Calculations on the etch step (*Si)3Si• + SF4(g) → (*Si)3SiF + SF3(g) (the dangling bond taking F from SF4) on Si(111) surface with each topmost Si atom bonded to one H atom (1.15 nm² supercell) with r2SCAN+rVV10 (remark: a structure isn't fully relaxed) yield a change in outward dipole moment per cell after the reaction step and removal of any gaseous product, relative to the surface before the step of -0.12 e Å.
Calculations on the etch step (*O)3Si(NH2) + HF(g) + H2O(g) → (*O)2SiF(NH2) + *OH + H2O(g) (HF breaking the Si-O back bond, with H2O as the proton's relay) on α-cristobalite SiO2(101) with 4.9 single silanols per nm² (1.63 nm² cell) with r2SCAN+rVV10 yield a change in outward dipole moment per cell after the reaction step and removal of any gaseous product, relative to the surface before the step of 0.01 e Å.
Calculations on the etch step (*Ge)3GeH + HF(g) + HF(g) → (*Ge)3GeF + HF(g) + H2(g) (HF replacing H, with a second HF as the proton's relay) on Ge(111) surface with each topmost Ge atom bonded to one H atom (1.25 nm² supercell) with r2SCAN+rVV10 yield an outward dipole moment of the cell at the TS relative to the unreacted surface of -0.36 e Å, a partial atomic charge (Hirshfeld) of the reacting Ge in the transition structure of 0.18 e and a change in outward dipole moment per cell after the reaction step and removal of any gaseous product, relative to the surface before the step of -0.22 e Å.
Calculations on the etch step (*N)2(*NH)SiF + HF(g) → (*N)(*NH)SiF2 + *NH (HF breaking the Si-N back bond (to *N)) on β-Si<sub>3</sub>N<sub>4</sub>(0001) with surface group densities of 6.0 nm⁻² for OH and 6.0 nm⁻² for NH (1.50 nm² supercell) with r2SCAN+rVV10 (remark: the surface is metastable, as it has a lower form) yield a change in outward dipole moment per cell from the initial surface to the adsorbed products of 0.26 e Å.
Calculations on the reaction Si2H6(g) + H* → SiH3* + SiH4(g) (exchange with a surface group; the molecule's Si atom bonds to the surface group's H atom, and the rest of the molecule stays on the surface) at a surface P atom on H-covered InP(001)-2×2 (one H on each dimer, 1.39 nm² cell) with r2SCAN+rVV10 yield an outward dipole moment of the cell at the transition state relative to the unreacted surface of -0.17 e Å, a Hirshfeld (stockholder) charge of the reacting P atom in the transition structure of -0.08 e, a Hirshfeld (stockholder) charge of the reacting H atom in the transition structure of -0.04 e and a change in outward dipole moment per cell from the pre-reaction to the post-reaction surface (any gaseous product removed) of 0.05 e Å.